First-principles data

Q: What does HSE06 give for Be₂CdZn₂S₅ (beryllium cadmium zinc sulfide) (R3m) ((112̄0)-plane biaxial strain: +3%, cell clamped out of plane)?
A: The computed smallest direct gap is 2.891 eV, the energy relative to the unstrained cell is 18.60 meV/atom and the mean in-plane stress, positive in tension is 4.977 GPa.

Task: estimate the PBEsol result for ZrTiPbO₂ (zirconium titanium lead oxide) (Cmcm) (remark: doubtful).
Answer: volume 15 Å³/atom

Task: estimate the PBEsol result for SnPbO₃ (tin lead oxide) (R3).
Answer: mean electronic relative permittivity 5.387 and long-wavelength refractive index (mean over directions) 2.321

Task: estimate the SevenNet-0 (machine-learned potential) result for Zr₂RuGe (zirconium ruthenium germanide) (P2₁/m).
Answer: formation energy -0.7 eV/atom

Task: estimate the r2SCAN+D3(BJ)-ATM result for FrCs₃At₄ (Im3̄m).
Answer: hole mass (harmonic mean over directions) 0.839 m_e, highest zone-centre vibration of the computed cell 58.87 cm⁻¹ and energy of mixing from FrAt and CsAt in the Pm-3m structure 0.653 meV/atom

Q: What does Hartree-Fock+SOC give for GeBiSe₃ (P3̄1m)?
A: The computed band gap is 5.0 eV.

Task: estimate the PBEsol0 result for KBaBiWO6 (F-43m).
Answer: computed band gap 3.7 eV

Q: What does r²SCAN give for Rb₂Li₂ThO₄ (rubidium lithium thorium oxide) (C2/m)?
A: The volume is 17 Å³/atom.